| compound | symmetry | functional | calculated band gap [eV] |
|---|---|---|---|
| CN$_4$Nb$_3$V$_2$ | No. 38 | GGA-PBE | 0.0 |